Simulation summary

[PBEsol on HSE06 geometries] 4H-SiC (space group P63mc), Al on Si's site next to B on C's site, 4H polytype, charge +1, spin 1/2, on the hexagonal site of Si and the quasi-cubic site of C, about Cs symmetry, nucleus: C with 3 Si at 1.86 to 1.89 Å and 1 Al at 1.93 Å, 3.38 Å from the atom with the most spin, mean of 2 alike (remark: this charge is never the stable one; probably depends on the cell's size): isotropic ¹³C hyperfine coupling a = 1.55 MHz, axial ¹³C hyperfine coupling b (A∥ = a + 2b) = 2.94 MHz, net spin on the atom (in its Voronoi cell) = 0.027 electrons